According to r2SCAN+rVV10, MgGaTe3 (space group P21/m) has an elastic constant (C11) of 60.7 GPa, an elastic constant (C12) of 33.6 GPa, an elastic constant (C13) of 8.5 GPa, an elastic constant (C22) of 56.9 GPa, an elastic constant (C23) of 8.1 GPa and an elastic constant (C33) of 48.4 GPa. At the r2SCAN+U level, MnGaTaO$_6$ (space group P4$_2$nm) shows a volume of 10 Å³ per atom. At the DFT-r2SCAN level, ν-SmBO$_3$ shows an electron density of states mass of 5.3 m_e, an effective density of conduction states at 300 K of 3.1e+20 per cm³, a distance to the next conduction band of 0.15 eV, a hole mass of 2.6 m_e, a hole density of states mass of 3.2 m_e and an effective density of valence states at 300 K of 1.4e+20 per cm³. According to DFT-HSE06, Cs$_8$Br$_3$Cl$_4$F (space group C2/m) has a calculated band gap of 5.8 eV. According to r2SCAN+rVV10, C$_3$H$_{10}$N$_9$NaO$_5$ (space group Pc) has a mean Bader charge (Na) of 0.89 e, a mean Bader charge (C) of 0.93 e, a mean Bader charge (O) of -1.17 e, a mean Bader charge (N) of -0.45 e and a mean Bader charge (H) of 0.62 e. At the DFT-r2SCAN level, TiWP (space group P-62m) shows a formation energy of -0.8 eV per atom. According to DFT-r2SCAN, NiPdAs (space group P4/nmm) has a colour CIELAB (L*) of 75, a colour CIELAB (a*) of -4, a colour CIELAB (b*) of 3 and a colour CIELAB (C*) of 5. At the DFT-r2SCAN level, Hf$_2$ZrNiPd$_3$As$_4$ (space group Pm) shows a formation energy of -0.8 eV per atom. According to DFT-r2SCAN, Pd$_8$Sn$_2$Sb (space group C2/m) has a mean Bader charge (Pd) of -0.28 e, a mean Bader charge (Sn) of 0.82 e and a mean Bader charge (Sb) of 0.60 e. At the DFT-r2SCAN level, LaPO$_4$ (space group P6$_2$22) shows a mean Bader charge (La) of 2.32 e, a mean Bader charge (P) of 3.87 e and a mean Bader charge (O) of -1.55 e. According to DFT-r2SCAN, Sr3Pd2Ag3 (space group Cmcm) has an absorption of a small sphere in water (400 to 700 nm) of 30 μm²/μm³ and an absorption of a small sphere in water (700 to 1350 nm) of 8.1 μm²/μm³. According to DFT-r2SCAN, Al$_2$SiS (space group I$\bar{4}$2d) has an electrons per atom (filled shells, Al 3p) of 1.7, an electrons per atom (filled shells, Si 3p) of 3.3, a band centre from the valence band top (filled shells, Si 3p) of -1.63 eV, an electrons per atom (filled shells, S 3p) of 4.6 and a band centre from the valence band top (filled shells, S 3p) of -4.49 eV.